| crystal | space group | system | theory | remark | result |
|---|---|---|---|---|---|
| hexagonal InN | P6_3mc, hexagonal | 1/3[1-100](0001) slip, glide set, n = 10×10²⁰ cm⁻³ | LDA on r²SCAN geometries | not checked against measurements | unstable stacking fault energy (relaxed only along the normal) 1473 mJ/m²; fault energy after the whole slip (relaxed only along the normal) 55.8 mJ/m² |
| cubic InP | F-43m, cubic | 1/2[1-10](111) slip, shuffle plane, p-type with a carrier density of 2×10²⁰ cm⁻³ | LDA on r²SCAN geometries | not checked against measurements | unstable stacking fault energy (also relaxed sideways) 821 mJ/m² |
| hexagonal AlN | P6_3mc, hexagonal | 1/3[-1-123](11-22) slip, slip between atomic layers separated by 1.01 Å | r²SCAN | not checked against measurements | unstable stacking fault energy (relaxed only along the normal) 3942 mJ/m²; fraction of the slip at the energy's maximum (relaxed only along the normal) 0.73; greatest restoring stress (relaxed only along the normal) 44.70 GPa |
| cubic AsGa | F-43m, cubic | 1/2[1-10](111) slip, shuffle set, normal strain of −3% (negative = compressive), energies as enthalpies at that constant normal stress | HSE06 on r²SCAN geometries | not checked against measurements | unstable stacking fault energy (relaxed only along the normal) 1361 mJ/m² |
| cubic GaSb | F-43m, cubic | 1/6[11-2](111) slip, glide-set plane, stretched 3% along the slip-plane normal, with the work term of that constant normal stress included in the energy | r²SCAN | not checked against measurements | unstable stacking fault energy (relaxed only along the normal) 1004 mJ/m²; fraction of the slip at the energy's maximum (relaxed only along the normal) 0.5; greatest restoring stress (relaxed only along the normal) 13.82 GPa; fault energy after the whole slip (relaxed only along the normal) 46.8 mJ/m² |
| cubic SeZn | F-43m, cubic | 1/2[1-10](111) slip, shuffle set, ε_xx = ε_yy = +2% with x and y in the slip plane | HSE06 on r²SCAN geometries | not checked against measurements | unstable stacking fault energy (also relaxed sideways) 774 mJ/m² |
| cubic CdSe | F-43m, cubic | 1/6[11-2](111) slip, twinning GSFE path, glide set, starting from a crystal with an intrinsic stacking fault on the adjacent plane | PBEsol on r²SCAN geometries | not checked against measurements | unstable stacking fault energy (relaxed only along the normal, relative to the perfect crystal) 604 mJ/m²; fault energy after the whole slip (relaxed only along the normal, relative to the perfect crystal) 6.3 mJ/m² |
| cubic Al | Fm-3m, cubic | 1/6[11-2](111) slip, 3% out-of-plane compression, with work against the resulting constant stress counted in the energy | RPBE on r²SCAN geometries | not checked against measurements | unstable stacking fault energy (relaxed only along the normal) 206 mJ/m²; fault energy after the whole slip (relaxed only along the normal) 146 mJ/m² |
| cubic BN | F-43m, cubic | 1/2[1-10](111) slip, shuffle plane, p-type with a carrier density of 10×10²⁰ cm⁻³ | LDA on r²SCAN geometries | not checked against measurements | unstable stacking fault energy (also relaxed sideways) 6627 mJ/m² |
| cubic GaP | F-43m, cubic | 1/2[1-10](111) slip, shuffle set, ε_xx = ε_yy = +2% with x and y in the slip plane | PBEsol on r²SCAN geometries | not checked against measurements | unstable stacking fault energy (relaxed only along the normal) 1419 mJ/m² |
| cubic CSi | F-43m, cubic | 1/2[1-10](111) slip, shuffle-type slip, 10×10²⁰ e⁻/cm³ of free carriers | PBEsol on r²SCAN geometries | not checked against measurements | unstable stacking fault energy (relaxed only along the normal) 3688 mJ/m² |
| cubic NTi | Fm-3m, cubic | 1/2[1-10](110) slip | r²SCAN | not checked against measurements | unstable stacking fault energy (relaxed only along the normal) 1446 mJ/m²; fraction of the slip at the energy's maximum (relaxed only along the normal) 0.5; greatest restoring stress (relaxed only along the normal) 24.12 GPa |
| cubic NiSi2 | Fm-3m, cubic | 1/2[1-10](111) slip, short-spacing cut, adjacent atomic layers separated by 0.78 Å | r²SCAN | not checked against measurements | unstable stacking fault energy (relaxed only along the normal) 2278 mJ/m²; fraction of the slip at the energy's maximum (relaxed only along the normal) 0.5; greatest restoring stress (relaxed only along the normal) 30.05 GPa |
| hexagonal Be | P6_3/mmc, hexagonal | 1/3[-12-10](10-11) slip | PBEsol on r²SCAN geometries | not checked against measurements | unstable stacking fault energy (relaxed only along the normal) 1700 mJ/m² |
| ZnTe | F-43m | slip by 1/2[1-10] on (111), in the shuffle set, under 2% compressive biaxial strain in the plane | r²SCAN | not checked against measurements | unstable stacking fault energy (also relaxed sideways) 664 mJ/m²; fraction of the slip at the energy's maximum (also relaxed sideways) 0.5 |
| cubic AsIn | F-43m, cubic | 1/2[1-10](111) slip, shuffle-type slip, 10×10²⁰ e⁻/cm³ of free carriers | PBEsol on r²SCAN geometries | not checked against measurements | unstable stacking fault energy (also relaxed sideways) 460 mJ/m² |
| cubic SZn | F-43m, cubic | 1/2[1-10](111) slip, shuffle set, ε_xx = ε_yy = −2% with x and y in the slip plane | r²SCAN | not checked against measurements | unstable stacking fault energy (also relaxed sideways) 818 mJ/m²; fraction of the slip at the energy's maximum (also relaxed sideways) 0.5 |
| cubic CZr | Fm-3m, cubic | 1/2[1-10](110) slip | r²SCAN | not checked against measurements | unstable stacking fault energy (relaxed only along the normal) 2116 mJ/m²; fraction of the slip at the energy's maximum (relaxed only along the normal) 0.5; greatest restoring stress (relaxed only along the normal) 21.09 GPa |
| tetragonal Si2W | I4/mmm, tetragonal | 1/2[1-11](110) slip, 2.34 Å between the planes across the cut, 3% out-of-plane tensile strain, constant-stress enthalpy including the work term of the normal load | LDA on r²SCAN geometries | not checked against measurements | unstable stacking fault energy (relaxed only along the normal) 2011 mJ/m² |
| hexagonal OZn | P6_3mc, hexagonal | 1/3[-12-10](10-10) slip, short-spacing cut, adjacent atomic layers separated by 0.93 Å | PBEsol on r²SCAN geometries | not checked against measurements | unstable stacking fault energy (also relaxed sideways) 1444 mJ/m² |
| cubic Si | Fd-3m, cubic | 1/6[11-2](111) slip, glide set, n = 2×10²⁰ cm⁻³ | r²SCAN | not checked against measurements | unstable stacking fault energy (relaxed only along the normal) 1925 mJ/m²; fraction of the slip at the energy's maximum (relaxed only along the normal) 0.5; greatest restoring stress (relaxed only along the normal) 29.08 GPa; fault energy after the whole slip (relaxed only along the normal) 56.4 mJ/m² |
| tetragonal MoSi2 | I4/mmm, tetragonal | [100](010) slip, slip between atomic layers separated by 1.60 Å | r²SCAN | not checked against measurements | unstable stacking fault energy (also relaxed sideways) 2193 mJ/m²; fraction of the slip at the energy's maximum (also relaxed sideways) 0.5 |
| cubic InSb | F-43m, cubic | 1/2[1-10](111) slip, shuffle set, ε_xx = ε_yy = −2% with x and y in the slip plane | LDA on r²SCAN geometries | not checked against measurements | unstable stacking fault energy (relaxed only along the normal) 588 mJ/m² |
| RhAl | Pm-3m | slip by [001] on (110) | PBEsol on r²SCAN geometries | not checked against measurements | unstable stacking fault energy (relaxed only along the normal) 1518 mJ/m² |